Calculated properties

4H-SiC [P63mc], vanadium (V, which isn't a vacancy) on Si's site next to a vacancy of C, 4H polytype, charge +1, spin 1, on the hexagonal site of C and the hexagonal site of Si, about C3v symmetry, nucleus: Si with 4 C at 1.88 to 1.89 Å, 3.28 Å from the atom with the most spin, mean of 3 alike
functional: HSE
remark: the isotropic part lacks core polarization
²⁹Si principal hyperfine coupling constant (smallest in magnitude): -7.90 MHz
intermediate-magnitude principal value of the ²⁹Si hyperfine tensor: -7.96 MHz
²⁹Si principal hyperfine coupling constant of largest magnitude: -10.3 MHz

A-type La₂O₃, nearest-neighbor Oᵢ–Si_La pair, charge 0, spin 1/2, about C1 symmetry, nucleus: Si with 4 O at 1.65 to 1.66 Å, part of the defect, 3.07 Å from the atom with the most spin
functional: HSE
remark: this charge is never the stable one; the isotropic part lacks core polarization
²⁹Si principal hyperfine coupling constant (smallest in magnitude): 15.5 MHz
intermediate-magnitude principal value of the ²⁹Si hyperfine tensor: 16.7 MHz
²⁹Si principal hyperfine coupling constant of largest magnitude: 17.6 MHz

beta-Si₃N₄ [P6₃/m, #176], nearest-neighbor Oᵢ–Hf_Si pair, charge -1, spin 1/2, about C1 symmetry, nucleus: Si with 4 N at 1.76 to 1.85 Å and 1 O at 1.79 Å, 1.79 Å from the atom with the most spin
functional: HSE
remark: this charge is never the stable one; the isotropic part lacks core polarization
²⁹Si principal hyperfine coupling constant (smallest in magnitude): 25.6 MHz
intermediate-magnitude principal value of the ²⁹Si hyperfine tensor: 28.9 MHz
²⁹Si principal hyperfine coupling constant of largest magnitude: 29.5 MHz

Si, nearest-neighbor Te_Si–Se_Si pair, charge +1, spin 1/2, about C3v symmetry, nucleus: Si with 4 Si at 2.36 Å, 5.81 Å from the atom with the most spin, mean of 6 alike
functional: HSE
remark: probably depends on the cell's size; sensitive to the k-mesh; the isotropic part lacks core polarization
²⁹Si principal hyperfine coupling constant (smallest in magnitude): -16.6 MHz
intermediate-magnitude principal value of the ²⁹Si hyperfine tensor: -16.8 MHz
²⁹Si principal hyperfine coupling constant of largest magnitude: -18.0 MHz